First-principles data

tetragonal BaAu<sub>2</sub>Bi<sub>4</sub> (P4<sub>2</sub>/mnm); r²SCAN+rVV10; volume 29 Å^3/atom
LiMgBrCl2 (P21/m); r²SCAN+rVV10; Li–Cl nearest-neighbor distance 2.39 Å; Mg–Cl nearest-neighbor distance 2.45 Å; Li–Br nearest-neighbor distance 2.66 Å
C14H13NO4 (Pc); r²SCAN+rVV10; b-axis hole mass m<sub>h</sub>,b 2.8 m_0; hole effective mass at 3° from the c axis 4.5 m_0; hole eff. mass (3° from bc-plane normal) 26 m_0
trigonal YbFePoO<sub>6</sub> (P-31c); r²SCAN+U; heat of formation -1.8 eV atom⁻¹
orthorhombic CsLu<sub>2</sub>Cu<sub>3</sub>Se<sub>5</sub> (Cmcm); DFT (r2SCAN); valence-band separation E<sub>v1</sub> − E<sub>v2</sub> 0.03 eV
monoclinic Tl<sub>2</sub>BaSn<sub>2</sub>Se<sub>4</sub> (C2/m); r²SCAN+rVV10; principal EFG component V<sub>zz</sub> at the Tl site -8.84 ×10²¹ V/m²; Tl quadrupolar asymmetry parameter η<sub>Q</sub> 0.26; principal EFG component V<sub>zz</sub> at the Ba site -8.94 ×10²¹ V/m²; Ba quadrupolar asymmetry parameter η<sub>Q</sub> 0.67; Ba NQCC (absolute value) 51.0 MHz; highest ν<sub>NQR</sub>(Ba) 27.3 MHz
orthorhombic In<sub>8</sub>SnBi<sub>2</sub> (Immm); DFT (r2SCAN); ε<sub>1</sub> at 633 nm -32; imaginary permittivity ε″ at 633 nm 24
cubic ZnIn<sub>5</sub>S<sub>8</sub> (F-43m); DFT (r2SCAN); heat of formation -0.7 eV atom⁻¹
monoclinic PdSc<sub>6</sub>Se<sub>3</sub>S<sub>2</sub> (C2/m); DFT (r2SCAN); Sc–S nearest-neighbor distance 2.59 Å; Pd–Sc nearest-neighbor distance 2.63 Å; Sc–Se nearest-neighbor distance 2.70 Å
monoclinic Sr<sub>2</sub>Rh<sub>2</sub>Al<sub>3</sub> (C2/m); DFT (r2SCAN); lightness in the CIE L*a*b* color space 75; CIELAB a* (+ red, − green) -2; colour coordinate b* 3; CIELAB chroma C* 4
monoclinic Sc<sub>6</sub>CP<sub>2</sub>Se<sub>3</sub> (C2/m); DFT (r2SCAN); unscreened free-electron (Drude) plasma energy 3.49 eV; lowest bare plasma energy over all polarisations 2.80 eV; lowest plasmon energy 1.30 eV; width of the transparent window on the high-energy side of the plasmon 0.00 eV; α<sub>s</sub> (opaque sample) 63 %; visible transmittance T<sub>vis</sub> at a film thickness of 10 nm 45 %
SmAg2In (Fm-3m); DFT (r2SCAN); interband part of Im ε(ω) at a photon energy of 3 eV 12; interband part of Im ε(ω) at a photon energy of 5 eV 7.7